DFT results

Within DD-PBE0 on HSE06 geometries, a La atom occupying a Hf lattice site adjacent to a Zr atom occupying a Hf lattice site in m-HfO2 (charge +1, spin 1, about C1 symmetry, nucleus: La with 7 O at 2.31 to 2.42 Å, part of the defect, 2.34 Å from the atom with the most spin) (remark: the isotropic part lacks core polarization) is found to have an A_iso(¹³⁹La) of 92.3 MHz and an anisotropic HF constant b of ¹³⁹La (defined by A∥ = a + 2b) of -17.4 MHz.
The reaction O-SiCl3* + OH → O-SiCl2(OH)* + Cl (ligand's substitution by a radical; following O-H* + SiCl4 → O-SiCl3* + HCl; the grafted Si is bonded to one O of the surface) on hydroxylated α-cristobalite SiO2(101) (single silanols, 4.9 OH/nm²) (in-plane supercell area of 1.63 nm²) was studied in r2SCAN+rVV10 (remark: so low a frequency is only rough), where its TS imaginary frequency (lower bound) equals 134 cm⁻¹.
Within r2SCAN+rVV10 on rev-vdW-DF2 geometries, an ordered monolayer of the phosphonic acid C6H2F5O3P (R-PO(OH)2 → RPO3H* + ½ H2, R = pentafluorophenyl) on adsorbate-free Mo(110) surface (coverage 4.09 molecules nm⁻², 2 per surface cell) (remark: not checked against measurements) is found to have a grafting energy per molecule from the vapour onto the ungrafted surface (favourable when negative) of -3.49 eV and a substrate workfunction (WF) before SAM deposition of 4.77 eV.